DFT results

cubic Ca6O8Zr (space group No. 225)
functional: r2SCAN
bulk over shear modulus: 1.48
longitudinal sound speed: 7.66 km/s
transverse sound speed: 4.57 km/s
mean sound speed: 5.06 km/s
Debye temperature: 618 K
minimum lattice thermal conductivity: 1.6 W/(m K)

monoclinic Te9V2 (space group No. 15)
functional: r2SCAN+rVV10
bulk over shear modulus: 1.90
longitudinal sound speed: 2.24 km/s
transverse sound speed: 1.25 km/s
mean sound speed: 1.39 km/s
Debye temperature: 131 K
minimum lattice thermal conductivity: 0.26 W/(m K)

monoclinic Ga7Zr3 (space group No. 12)
functional: r2SCAN
remark: metallic, and in good metals electrons carry most of the heat
bulk over shear modulus: 1.73
longitudinal sound speed: 5.12 km/s
transverse sound speed: 2.93 km/s
mean sound speed: 3.25 km/s
Debye temperature: 373 K
minimum lattice thermal conductivity: 0.91 W/(m K)

monoclinic Ag2La8Sn (space group No. 12)
functional: r2SCAN
remark: metallic, and in good metals electrons carry most of the heat
bulk over shear modulus: 2.53
longitudinal sound speed: 2.91 km/s
transverse sound speed: 1.48 km/s
mean sound speed: 1.66 km/s
Debye temperature: 155 K
minimum lattice thermal conductivity: 0.32 W/(m K)

tetragonal Al2BeN4Si (space group No. 121)
functional: r2SCAN
bulk over shear modulus: 1.47
longitudinal sound speed: 11.3 km/s
transverse sound speed: 6.78 km/s
mean sound speed: 7.50 km/s
Debye temperature: 1058 K
minimum lattice thermal conductivity: 3.1 W/(m K)

trigonal O14Ru3Sr6 (space group No. 143)
functional: r2SCAN
bulk over shear modulus: 2.30
longitudinal sound speed: 4.20 km/s
transverse sound speed: 2.20 km/s
mean sound speed: 2.46 km/s
Debye temperature: 294 K
minimum lattice thermal conductivity: 0.77 W/(m K)

orthorhombic Au2S3Si (space group No. 36)
functional: r2SCAN+rVV10
bulk over shear modulus: 1.93
longitudinal sound speed: 2.70 km/s
transverse sound speed: 1.49 km/s
mean sound speed: 1.66 km/s
Debye temperature: 176 K
minimum lattice thermal conductivity: 0.40 W/(m K)

rhombohedral F6LiSb (space group No. 148)
functional: r2SCAN
bulk over shear modulus: 0.92
longitudinal sound speed: 3.39 km/s
transverse sound speed: 2.26 km/s
mean sound speed: 2.47 km/s
Debye temperature: 315 K
minimum lattice thermal conductivity: 0.81 W/(m K)

ScZrSeS (space group R3m)
functional: r2SCAN
remark: metallic, and in good metals electrons carry most of the heat
bulk over shear modulus: 2.00
longitudinal sound speed: 5.93 km/s
transverse sound speed: 3.25 km/s
mean sound speed: 3.62 km/s
Debye temperature: 404 K
minimum lattice thermal conductivity: 0.97 W/(m K)

monoclinic Ca2GeIn (space group No. 11)
functional: r2SCAN
remark: metallic, and in good metals electrons carry most of the heat
bulk over shear modulus: 1.45
longitudinal sound speed: 4.53 km/s
transverse sound speed: 2.72 km/s
mean sound speed: 3.01 km/s
Debye temperature: 295 K
minimum lattice thermal conductivity: 0.60 W/(m K)

monoclinic BiF7Sn (space group No. 14)
functional: r2SCAN
bulk over shear modulus: 1.60
longitudinal sound speed: 3.77 km/s
transverse sound speed: 2.20 km/s
mean sound speed: 2.44 km/s
Debye temperature: 292 K
minimum lattice thermal conductivity: 0.73 W/(m K)

BaSrPd4In2 (space group P-6m2)
functional: r2SCAN
remark: metallic, and in good metals electrons carry most of the heat
bulk over shear modulus: 2.32
longitudinal sound speed: 3.29 km/s
transverse sound speed: 1.72 km/s
mean sound speed: 1.93 km/s
Debye temperature: 196 K
minimum lattice thermal conductivity: 0.44 W/(m K)

tetragonal Ag2MgY2 (space group No. 127)
functional: r2SCAN
remark: metallic, and in good metals electrons carry most of the heat
bulk over shear modulus: 4.84
longitudinal sound speed: 3.78 km/s
transverse sound speed: 1.52 km/s
mean sound speed: 1.73 km/s
Debye temperature: 177 K
minimum lattice thermal conductivity: 0.45 W/(m K)

monoclinic BiCsP2S6 (space group No. 4)
functional: r2SCAN+rVV10
bulk over shear modulus: 2.46
longitudinal sound speed: 2.77 km/s
transverse sound speed: 1.42 km/s
mean sound speed: 1.60 km/s
Debye temperature: 160 K
minimum lattice thermal conductivity: 0.35 W/(m K)

tetragonal CaIrLa2Sr (space group No. 123)
functional: r2SCAN
remark: metallic, and in good metals electrons carry most of the heat
bulk over shear modulus: 1.93
longitudinal sound speed: 3.56 km/s
transverse sound speed: 1.97 km/s
mean sound speed: 2.19 km/s
Debye temperature: 194 K
minimum lattice thermal conductivity: 0.37 W/(m K)

Ba2SiO2S2 (space group P21/m)
functional: r2SCAN
bulk over shear modulus: 1.91
longitudinal sound speed: 4.20 km/s
transverse sound speed: 2.33 km/s
mean sound speed: 2.60 km/s
Debye temperature: 276 K
minimum lattice thermal conductivity: 0.63 W/(m K)